DFT results

At the r2SCAN on HSE06 geometries level, a nearest-neighbor Mg_Si–Mg_Si pair in 4H-SiC (#186) (4H polytype, charge +1, spin 5/2, on the hexagonal site of Si and the quasi-cubic site of Si, about Cs symmetry, nucleus: C with 3 Si at 1.84 to 1.86 Å and 1 Mg at 2.11 Å, 3.46 Å from the atom with the most spin, mean of 2 alike) shows a site spin magnetisation (Voronoi-cell integration) of 0.430 electrons.
According to DD-PBE0 on HSE06 geometries, a nearest-neighbor V_O–Sc_Hf pair in monoclinic HfO2 (#14) (charge +2, spin 1/2, on the O site with 3 Hf at a mean 2.08 Å, about C1 symmetry, nucleus: Hf with 7 O at 2.04 to 2.26 Å, 4.61 Å from the atom with the most spin) has a site spin magnetisation (Voronoi-cell integration) of 0.002 electrons.